First-principles data

crystal & case & method & remark & result \\
\hline
a-InGaZnO (In:Ga:Zn = 2:1:3) & Zn atom (neighbours O at 1.91, 1.95, 2.05 and 2.22 Å; nearest metal Ga at 2.90 Å), defect-free, melt-quenched sample 2 & r2SCAN & not checked against measurements; a learned potential made the glass & initial-state Zn 1s binding-energy shift (relative to its element's mean in the defect-free film) 0.80 eV \\
amorphous indium zinc oxide with an atomic In:Zn ratio of 1:3 & Zn atom (bonded to 4 O; 3.50 Å from the defect) at an O vacancy holding one H (charge +1; as H on metal; the missing O was bonded to 1 In and 3 Zn; nearest metals In at 1.9 Å, Zn at 2.0 Å, Zn at 2.0 Å, Zn at 2.3 Å and Zn at 3.4 Å) & r2SCAN & not checked against measurements; a learned potential made the glass; includes a lasting rearrangement of the glass; without the cell's charged background, about 0.2 eV higher per unit of positive charge; with the core hole its sign may differ & initial-state Zn 1s binding-energy shift (relative to its element's mean in the defect-free film) 0.18 eV; initial-state Zn 1s binding-energy shift (relative to the same atom without the defect) -0.14 eV \\